{"formula": "the third transition state in the aqueous cleavage of the Si-B bond of SiF3-BH3⁻ (a cluster model of boron-doped silicon) by HF2⁻", "case": "3 further explicit waters, etchant at 1 mol/L, associative path; at this point: Si-B breaks", "xc": "B3LYP-D4/C-PCM", "remark": "continuum solvation is poor at so high a charge", "length of the Si–B bond to the leaving group [Å]": 2.556, "magnitude of the unstable-mode frequency [cm^-1]": 89}